Q: What does r2SCAN+rVV10 give for the reaction NH3(g) → NH2* + H* (dissociative adsorption; NH2 goes to the In atom and H to the N atom) at two bonded surface atoms (bare In and bare N) on clean InN(11-20) (1.40 nm² cell)?
A: The transition-state Bader charge of the reacting In atom is 1.56 e and the transition-state Bader charge of the reacting H atom is 0.49 e.

Q: What does r2SCAN+rVV10 give for the reaction AsH3(g) + Cl* → AsH2* + HCl(g) (exchange with a surface group; the molecule's H atom bonds to the surface group's Cl atom, and the rest of the molecule stays on the surface) at a surface In atom on otherwise clean InP(111)A-2×2 (a neighbouring P bears H, 1.80 nm² cell) (remark: the saddle may be that of another motion)?
A: The transition-state Bader charge of the reacting In atom is 0.94 e, the transition-state Bader charge of the reacting Cl atom is -0.34 e, the transition-state Bader charge of the reacting As atom is 0.17 e and the transition-state Bader charge of the reacting H atom is 0.34 e.